Calculated properties

compound	space group	method	calculated maximum bandgap in the neighbourhood of the Fermi energy [eV]	calculated ε(lowest unoccupied) − ε(highest occupied) [eV]
Ga2AlAs3	Imm2	PBE+D3(BJ)	0.885	0.885